{"formula": "KMgScN2", "sg": "P-4m2", "case": "+2.4% uniaxial strain along [001], other dimensions held", "xc": "GGA-PBEsol", "mean distance to the nearest neighbour [Å]": 2.306, "shortest distance from Mg to its first shell of neighbours [Å]": 2.121, "longest distance from Mg to its first shell of neighbours [Å]": 2.121}
{"formula": "Al3NAsSb", "sg": "P3m1", "case": "same cell size and shape as Ga3NAsSb", "xc": "GGA-PBEsol", "mean distance to the nearest neighbour [Å]": 2.243}